Simulation summary

InAlSe2 (I4/mcm) by r²SCAN => density 4.84 g/cc, E_hull (compound itself excluded from the hull) -47 meV/atom, cohesive energy E_c 3.61 eV per atom, DOS(E_F) 0.06 per eV per atom
Al₇Cu₁₆Er₆ (#225) by r²SCAN => density 8.14 g/cc, E_hull (compound itself excluded from the hull) -10 meV/atom, DOS(E_F) 0.45 per eV per atom